According to PBEsol, Pt₃Al [P6̄m2, No. 187] (lattice fixed to that of Au₃Al) has a c-axis resistivity scaling figure of merit (ρ0λ) of 16.39 10⁻¹⁶ Ω m².
According to PBEsol, ordered ZnS₀.₅Se₀.₅ [P4̄m2, No. 115] (+2.4% isotropic strain within the (001) plane) (remark: doubtful: two programs disagree under PBEsol) has a softest optical mode frequency at q = 0 (negative if unstable) of 63.23 cm-1.